Within PBEsol, a neutral In vacancy (site 3 of 3) in In3GaAl4As8 (Cm) (32-atom cell) is found to have a computed widest gap near the Fermi level of 0.574 eV and a computed gap between filled and empty levels of 0.000 eV. Zn substituting for Ge in Fe3Ge (Pm-3m) (25% Zn) was studied in LDA, where its density of states within about 0.4 eV of the Fermi level equals 0.784 states/eV per atom, its spin polarisation near the Fermi level equals -49.37 %, its net spin moment of the cell equals 26.72 μB and its largest spin moment on one atom equals 2.270 μB. Within vdW-DF3-opt1, Ga-site Pb in Ga3Cu2La (P6/mmm) (1 out of 18) is found to have a density of states within about 0.4 eV of the Fermi level of 0.346 states/eV per atom. Within r2SCAN, HgMgTe2(11-20) (P3m1) (thickness t = 9.2 Å) is found to have an ionization potential of 5.66 eV. Within r2SCAN, CuPd2Ta (P4/mmm) is found to have a density of states within about 0.2 eV of the Fermi level of 0.545 states/eV per atom and a mean Fermi velocity of 4.844 10⁵ m/s. A neutral B vacancy in NaBH3 (P-1) (60-atom cell) was studied in HSE12s, where its computed widest gap near the Fermi level equals 4.012 eV, its computed gap between filled and empty levels equals 1.301 eV, its net spin moment of the cell equals 1 μB and its largest spin moment on one atom equals 0.027 μB. Within r2SCAN+rVV10, the (100) surface of CoAu3Cu2Sn6 (C2/m) (19.4 Å film) is found to have a work function of 4.79 eV. Within r2SCAN, WMnAl2O8(100) (Cmmm) (thickness t = 9.3 Å) is found to have a magnetic moment of 0.25 μB/atom. NbRbCs2OF5(100) (I4mm) (thickness t = 9.9 Å) was studied in r2SCAN+D3(BJ)-ATM, where its computed band gap equals 0.00 eV. Within r2SCAN, a neutral missing Fe atom (4-fold site) in Fe6ZrP4 (P-6m2) (supercell of 33 atoms) is found to have a density of states within about 0.4 eV of the Fermi level of 0.658 states/eV per atom. Within HSE12s, a (001) film of PdIn (about 10 Å thick, with Cd for the outermost In) is found to have a density of states within about 0.2 eV of the Fermi level of 0.285 states/eV per atom. Within PBEsol, Al3In2P2As3 (C2) is found to have a volume of 23.7 Å³/atom. Au3Sn2Sb2 (P-1) was studied in PBEsol, where its volume equals 23.8 Å³/atom. A neutral In-on-As antisite (site 2 of 2) in In6P2As3Sb (P-4m2) (24-atom supercell, elemental reference states) was studied in LDA (remark: doubtful: it includes the strain energy of another functional's geometry), where its formation energy equals 1.88 eV. A substitutional Li dopant in elemental iron (Fm-3m) (1 out of 27) was studied in TM, where its density of states within about 0.4 eV of the Fermi level equals 1.187 states/eV per atom, its spin polarisation near the Fermi level equals 15.73 % and its largest spin moment on one atom equals 1.195 μB. AgK4Cl5(100) (I4) (thickness t = 19.1 Å) was studied in PBEsol+D3 (remark: doubtful: it includes the strain energy of another functional's geometry), where its surface energy equals 0.35 J/m2. Nb2Zr2CN (P4mm) was studied in r2SCAN, where its lattice constant a equals 3.151 Å and its lattice constant c equals 9.159 Å. Within PBEsol, Al-site Ag in A15 AlV3 (1 out of 8) is found to have a density of states within about 0.4 eV of the Fermi level of 1.401 states/eV per atom, a net spin moment of the cell of 0.000 μB and a largest spin moment on one atom of 0.000 μB. Co2Ba2SiGe (Imma) was studied in r2SCAN (remark: doubtful: the cells may be in different spin or electronic states, so their differences needn't come from the stated change), where its density of states within about 0.4 eV of the Fermi level equals 0.665 states/eV per atom. Cu2STe (I-42d) was studied in PET-OMAD-S (machine-learned potential), where its shear modulus (Hill average) equals 6.02 GPa, its Young's modulus (Hill average) equals 17.61 GPa, its elastic constant C11 equals 80.28 GPa, its elastic constant C12 equals 75.97 GPa, its elastic constant C13 equals 72.87 GPa and its elastic constant C33 equals 80.93 GPa. The neutral Be self-interstitial in ZnBeSe2 (P-4m2) (32-atom supercell, elemental reference states) was studied in BLYP (remark: doubtful: it includes the strain energy of another functional's geometry), where its formation energy equals 3.51 eV. Al-site Si in SnAlAgSe4 (Imma) (1 out of 4) was studied in LDA (remark: doubtful: it includes the strain energy of another functional's geometry), where its substitution energy equals 1.70 eV. Within r2SCAN, Ru4Si3Ge3 (C222) is found to have a mean distance from Si to its 2 nearest neighbours of 2.388 Å. Ni-site Au in NiRhP (P4/nmm) (1 out of 8) was studied in PBEsol, where its substitution energy equals 2.97 eV.